## Na3Y2CrO6 (C2/m)
r2SCAN+U results
E_f: -2.8 eV/atom

## MgNi2IrB (P4/mmm, #123)
r²SCAN results
E_f: -0.3 eV/atom

## Pd2Te3 (R-3)
r²SCAN results
E_f: -0.3 eV/atom

## Sc5MgPt6 (Immm)
r²SCAN results
E_f: -1.3 eV/atom

## Rb2TlMoBr6 (Pmmn, #59)
r2SCAN+U+rVV10 results
E_f: -1.3 eV/atom

## Cs2Se4S (P-1, #2)
r2SCAN+rVV10 results
E_f: -0.7 eV/atom

## Y3GaS (P2_1/m, #11)
r2SCAN+rVV10 results
E_f: -1.2 eV/atom

## FeRh4PdGa2 (P4/mmm, #123)
r²SCAN results
E_f: -0.4 eV/atom

## Li2MnSiO4 (Pc, #7)
r2SCAN+U results
E_f: -2.6 eV/atom

## PbS (P6_3mc, #186)
r2SCAN+rVV10 results
E_f: -0.6 eV/atom
measured: PbS (Fm-3m): formation enthalpy = -100.4 kJ/mol (298 K)

## SrIr2CuGa4 (R-3m, #166)
r²SCAN results
E_f: -0.4 eV/atom

## LaPt5Sn2 (Immm)
r²SCAN results
E_f: -0.7 eV/atom